Computed values

| formula | system | functional | remark | total electron-impact ionization cross section Q_ion(8 eV) [Å²] | total electron-impact ionization cross section Q_ion(10 eV) [Å²] | total electron-impact ionization cross section Q_ion(12 eV) [Å²] | total electron-impact ionization cross section Q_ion(15 eV) [Å²] | total electron-impact ionization cross section Q_ion(20 eV) [Å²] | total electron-impact ionization cross section Q_ion(30 eV) [Å²] |
|---|---|---|---|---|---|---|---|---|---|
| gaseous Ru(C6H6)2 | name: bis(benzene)ruthenium | binary-encounter-Bethe (BEB) theory on Hartree-Fock orbitals with an ωB97M-V threshold | not checked against measurements; Hartree-Fock's electronic state may differ from DFT's | 0.534 | 1.61 | 3.50 | 6.97 | 13.3 | 22.8 |